Simulation summary

When the CoFe (001) surface [P2/c, No. 13] (film thickness 5.7 Å) is calculated with GGA-PBEsol, the net magnetic moment is 2.2 μB/atom. We ran GGA-PBEsol on LaCuCoGe2 [I-4m2] and found that its net magnetic moment is 0.2 μB/atom. We ran GGA-PBEsol on Hf₂TaNbTi₄O₁₆ [Imm2, No. 44] and found that its net magnetic moment is 0.1 μB/atom. We ran GGA-PBEsol on RhCoCuNi [Pmm2, No. 25] and found that its net magnetic moment is 0.8 μB/atom. We ran BLYP on the MnCoPdNi (110) surface [Pmm2, No. 25] (film thickness 4.2 Å) and found that its net magnetic moment is 1.6 μB/atom. When a (10-10) film of MgCd2Zn3O6 (about 10 Å thick ({11-20} on the underlying hexagonal axes), with Cu for the outermost Cd) is calculated with GGA-PBE, the net magnetic moment is 0.1 μB/atom. We ran r2SCAN+rVV10 on VNbO₄ [Imm2, No. 44] and found that its net magnetic moment is 0.3 μB/atom. When the (100) surface of TaVO4 [Cmmm] (9.8 Å film) is calculated with vdW-DF, the net magnetic moment is 0.3 μB/atom. We ran GGA-PBE on a thin film exposing the (001) face of Co₂Pd (≈12-Å-thick layer, film plane {110} in the underlying cubic frame) and found that its net magnetic moment is 1.3 μB/atom. We ran LDA on the RuAg₂ (111) surface [Fm-3m, No. 225] (film thickness 3.6 Å) and found that its net magnetic moment is 0.6 μB/atom. We ran GGA-PBEsol on the face-centered cubic nickel (001) surface (film thickness 6.9 Å) and found that its net magnetic moment is 0.7 μB/atom. We ran PBE+D3(BJ) on VSSe [P6₃mc, No. 186] and found that its net magnetic moment is 0.3 μB/atom. We ran r²SCAN on a thin film exposing the (100) face of Mn₂AlSb (~10 Å thick, indexed on the ordered crystal's axes, outermost Sb replaced by As) and found that its net magnetic moment is 1.6 μB/atom. We ran PBEsol+U on the ilmenite nickel titanium oxide (0001) surface (film thickness 18.4 Å) and found that its net magnetic moment is 0.4 μB/atom. We ran RPBE on the (100) surface of YCrO3 [Pnma] (11.1 Å film) (remark: not the ground state) and found that its net magnetic moment is 0.6 μB/atom. We ran LDA on a thin film exposing the (111) face of cobalt metal (Co) (~8 Å thick, outermost Co replaced by Ni) and found that its net magnetic moment is 1.2 μB/atom.